tetragonal Sr<sub>3</sub>Cu<sub>2</sub>O<sub>4</sub>Cl<sub>2</sub> in I4/mmm, tetragonal by r²SCAN -> band gap pressure coefficient 2.1 meV/GPa, theoretical band gap volume deformation potential -0.12 eV, theoretical rate of change of the minimum vertical gap with the natural logarithm of volume -0.75 eV, fractional change in magnetic moment per fractional change in volume 0.10, incompressibility K 59.0 GPa